Computed values

SrAuPdSi2 (space group #119)
functional: PET-OMAD-S (machine-learned potential)
lowest q = 0 optical phonon frequency ν_opt (minus sign if imaginary): 78.93 1/cm

LuTaN2 (space group #194)
functional: optB88-vdW
cell volume per atom: 12 Å3/atom

ordered InP0.5As0.5 (space group #156), (0001) biaxial strain, ε = -2.4%
functional: SevenNet-0 (machine-learned potential)
cell volume per atom: 27 Å3/atom

Ba3NiO4 (space group #167), uniaxial [11-20] strain of +2.4%
functional: hybrid DFT (HSE06)
cell volume per atom: 19 Å3/atom